Computed values

Q: What does r2SCAN meta-GGA give for neutral Ni_Au in Au2Ni3Sn2 (#166) (vs. pure elements, 28 atoms/cell)?
A: The ΔE_f is 0.43 eV.

Q: What does r2SCAN meta-GGA give for neutral Mo_i in WTiMo2Se8 (#25) (vs. pure elements, 24 atoms/cell) (remark: doubtful: it includes the strain energy of another functional's geometry)?
A: The ΔE_f is 3.08 eV.

Task: estimate the DFT (PBEsol) result for neutral Vac_Zn in Pt6ZnSb (#225) (vs. pure elements, 32 atoms/cell) (remark: doubtful).
Answer: ΔE_f 2.15 eV

Q: What does HSE06 hybrid DFT give for neutral Vac_S (site 1 of 7) in Nb3MoS7Se (#160) (vs. pure elements, 36 atoms/cell) (remark: doubtful: it includes the strain energy of another functional's geometry)?
A: The ΔE_f is 3.29 eV.

Q: What does r2SCAN meta-GGA give for neutral Vac_Mg in SrCaMgPSb (#36) (vs. pure elements, 30 atoms/cell) (remark: doubtful)?
A: The ΔE_f is 2.99 eV.

Task: estimate the r2SCAN meta-GGA result for neutral Al_i in Sr2In2Al (#12) (vs. pure elements, 30 atoms/cell).
Answer: ΔE_f 1.06 eV

Task: estimate the vdW-DF3-opt2 result for neutral Vac_Ba (14-fold site) in Ba6Ag5Ga (#12) (vs. pure elements, 24 atoms/cell) (remark: doubtful: it includes the strain energy of another functional's geometry).
Answer: ΔE_f 1.30 eV

Q: What does HSE06 hybrid DFT give for neutral Mg_Au in CaMg2Au2 (#123) (vs. pure elements, 30 atoms/cell) (remark: doubtful: it includes the strain energy of another functional's geometry)?
A: The ΔE_f is 1.41 eV.

Q: What does PET-OMat-S (machine-learned potential) give for neutral Vac_As (site 2 of 4) in In5GaP2As4 (#156) (vs. pure elements, 48 atoms/cell)?
A: The ΔE_f is 2.16 eV.

Task: estimate the HSE06 hybrid DFT result for a neutral Sr-on-Mn antisite in Sr2MnSi2O7 (P-421m) (48-atom cell, from the pure elements).
Answer: ΔE_f -1.11 eV

Q: What does HSE06 hybrid DFT give for neutral Ta_Mo (next to 2 Mo and 6 W) in TaW8Mo3 (#12) (vs. pure elements, 36 atoms/cell) (remark: doubtful: it includes the strain energy of another functional's geometry)?
A: The ΔE_f is -0.51 eV.

Task: estimate the DFT (PBEsol) result for a neutral Ga vacancy (site 1 of 2) in MnGa2O4 (I-4) (35-atom cell, from the pure elements).
Answer: ΔE_f 4.32 eV

Task: estimate the r²SCAN+SOC result for a neutral Cu-on-Ag antisite in Ag2CuVTe4 (P-42m) (32-atom cell, from the pure elements) (remark: doubtful: it includes the strain energy of another functional's geometry).
Answer: ΔE_f -0.16 eV

Q: What does PET-OMat-S (machine-learned potential) give for neutral Vac_H in TaSe2H (#160) (vs. pure elements, 28 atoms/cell) (remark: doubtful: it includes the strain energy of another functional's geometry)?
A: The ΔE_f is 0.56 eV.

Q: What does r²SCAN+D3(BJ)-ATM give for neutral H_i in CaRh3Ga2 (#191) (vs. pure elements, 36 atoms/cell)?
A: The ΔE_f is -0.58 eV.

Q: What does r²SCAN+SOC give for neutral Hf_i in Hf6C5 (#166) (33-atom supercell, C-rich conditions) (remark: doubtful: it includes the strain energy of another functional's geometry)?
A: The ΔE_f is 5.18 eV.